First-principles data

DFT-r2SCAN run on LiNi2FeO4 (space group P4/mmm) finished: net magnetic moment = 0.0 μB per atom
DFT-r2SCAN run on inverse spinel NiIn2S4 (space group Imma) finished: net magnetic moment = 0.0 μB per atom
DFT-r2SCAN run on Ca2Cu2ZnSi3 (space group Amm2) finished: density = 4.15 g/cm³, energy above competing phases = 29 meV/atom, cohesive energy = 3.87 eV/atom, states at Fermi level = 0.38 per eV per atom
rev-vdW-DF2 run on CuGaBr4 (space group P-42c) finished: formation energy = -0.6 eV per atom